compound & space group & case & theory & remark & result & expt. \\
\hline
low cristobalite (SiO$_{2}$) & - & (100)-oriented surface, t$_{film}$ = 12.7 Å & DFT (PBE) & - & mean distance to the nearest neighbour 1.604 Å; distance between the film's outermost nuclei 12.14 Å; shortest distance between two atoms 1.538 Å & - \\
Sn2GeSe6 & P-31m & sheet, 1 layer & LAK & - & computed band gap 0.97 eV & - \\
Cd$_{2}$SeTe & P3m1 & - & DFT (r2SCAN) & - & formation energy -0.64 eV/atom & - \\
Ta$_{2}$NbSi$_{6}$(001) & C222 & t$_{film}$ = 6.6 Å & DFT (PBEsol) & - & work function 4.24 eV & - \\
TiIrSi2 & Pmn21 & (100) surface, 7.9 Å film & DFT (PBE) & - & work function 4.68 eV & - \\
WTe$_{2}$ & - & nanosheet & DFT (PBEsol) & - & mean in-plane Young's modulus of the sheet 95.59 N/m & - \\
FeB-type TiSi(001) & - & t$_{film}$ = 14.9 Å & DFT (r2SCAN) & doubtful: it includes the strain energy of another functional's geometry & surface energy 2.58 J/m2 & - \\
Cd4HgTe2Se3 & Cm & - & DFT (PBEsol) & - & energy of mixing from Cd4HgTe5 and Cd4HgSe5 in the Imm2 structure 12.39 meV/atom & - \\
vacancy-ordered double perovskite Cs2TeCl6 & Fm-3m & (111) surface, 6.0 Å film & DFT (PBE) & - & ionization energy 6.26 eV & - \\
thortveitite-type In$_{2}$Si$_{2}$O$_{7}$(110) & - & t$_{film}$ = 10.4 Å & DFT (PBEsol) & - & surface energy 0.91 J/m2 & - \\
Ga$_{4}$SbAs$_{3}$ & P$\bar{4}$3m & - & TPSS & - & computed band gap 0.00 eV & GaAs0.75Sb0.25 (alloy, F-43m): band gap = 1.08 eV (film, 300 K, photoemission) \\
6H-GeC & P63mc & neutral C-on-Ge antisite (site 1 of 3), 36-atom cell, C-rich & rev-vdW-DF2 & doubtful: it includes the strain energy of another functional's geometry & formation energy 3.28 eV & - \\
Hf$_{3}$S$_{5}$Se & - & nanosheet & DFT (LDA) & - & computed band gap 0.93 eV & - \\
TiTaMo$_{2}$(010) & Imm2 & t$_{film}$ = 8.9 Å & DFT (PBEsol) & - & surface energy 2.71 J/m2 & - \\
CuGaS$_{2}$(11$\bar{2}$0) & P3m1 & t$_{film}$ = 5.6 Å & DFT (LDA) & - & computed band gap 0.97 eV & bulk CuGaS2 (chalcopyrite, I-42d): band gap = 2.4 eV (direct) \\
YScIn2N4 & Pmm2 & - & hybrid DFT (HSE06) & - & computed band gap 2.39 eV & - \\